Simulation summary

formula	symmetry	case	theory	DOS near E_F (about ±0.2 eV) [states/eV per atom]
AuCuSn2	Pnnm	(001) surface, 8.7 Å film	GGA-PBEsol	0.378
PtSeTe	P3m1	2D slab, 5 monolayers	PBE+D3(BJ)	0.313